- Li2SrGeS2Se2 (C2), (001) plane strained biaxially by +2%: r2SCAN static dielectric constant κ 10.2
- ordered In0.75Al0.25P0.75As0.25 (Amm2), (010) plane strained biaxially by -1.2%: PBEsol (remark: doubtful) static dielectric constant κ 13.3
- ordered Mg0.5Cd0.5S0.75Se0.25 (Cm): PBEsol static dielectric constant κ 8.2
- NbTa2LiO8 (Cm): PBEsol static dielectric constant κ 24.2
- SnLa2SrO6 (R-3), -4.5% uniaxial strain parallel to [11-20]: PBEsol static dielectric constant κ 21.4
- TiLa2BaO6 (R3): PBEsol static dielectric constant κ 26.5
- InScAg2S4 (I-4): r2SCAN static dielectric constant κ 9.1
- ZrIn2F6 (C2/m), uniaxial ε_[100] = +2%, ε_⊥ = 0: PBEsol static dielectric constant κ 23.8
- Zn2MgSeTe2 (Imm2), sheared by +6.75% between the [100] and [010] axes: PBEsol static dielectric constant κ 10.0
- GaAlBaSe4 (Ama2): r2SCAN static dielectric constant κ 8.6
- CsH2N (P1): PBEsol static dielectric constant κ 8.4
- ordered Mg0.125Zn0.875O (P3m1), (0001) plane strained biaxially by -1.5%: PBEsol (remark: doubtful) static dielectric constant κ 9.2
- ordered BeZn0.5Hg0.5S2 (P-42m), (001) plane strained biaxially by +0.5%: PBEsol static dielectric constant κ 10.4
- Nb3K2CsO9 (P3m1): PBEsol static dielectric constant κ 27.1
- ordered Mg0.5Cd0.25Hg0.25S0.5Se0.5 (Pmm2), +3% (010) biaxial strain, out-of-plane dimension fixed: PBEsol (remark: doubtful) static dielectric constant κ 11.5
- ordered MgHf0.5Ti0.5O3 (R3): PBEsol static dielectric constant κ 21.9
- VInO4 (Cmcm), +0.8% uniaxial strain parallel to [100]: PBEsol static dielectric constant κ 9.4
- ordered LiIn0.5Ga0.5Te2 (I-4): PBEsol static dielectric constant κ 10.1
- BiAgF4 (P4/mmm): r2SCAN (remark: doubtful: two programs disagree under PBEsol) static dielectric constant κ 52.3
- BaGaInS4 (P4/nbm): PBEsol static dielectric constant κ 10.4
- Pb3SnCa2Te6 (C2): PBEsol (remark: doubtful: it relaxed to a cell whose proportions differ from the given one's by over 8%) static dielectric constant κ 65.4
- AlAgS2 (P3m1), (0001) plane strained biaxially by -1.5%: PBEsol static dielectric constant κ 19.4
- LiCsSO4 (F-43m): AM05 static dielectric constant κ 6.2
- PbZr2HfO8 (I-42m): r2SCAN static dielectric constant κ 72.9